Simulation summary

compound & space group & method & result \\
\hline
C20H20AgF6N4Sb & I-4 & r2SCAN+rVV10 & electron occupation of the 4d subshell per silver atom 9.9; band center ε_4d − E$_{VBM}$ of occupied Ag states -1.42 eV; electron occupation of the 5s subshell per antimony atom 0.6; band center ε_5s − E$_{VBM}$ of occupied Sb states -10.14 eV; electron occupation of the 5p subshell per antimony atom 0.8; band center ε_5p − E$_{VBM}$ of occupied Sb states -7.00 eV \\
NaScSi$_2$O$_6$ & C2/c & r2SCAN & average QTAIM atomic volume of Na 8.2 Å3; average QTAIM atomic volume of Sc 8.3 Å3; average QTAIM atomic volume of Si 2.8 Å3; average QTAIM atomic volume of O 15.3 Å3 \\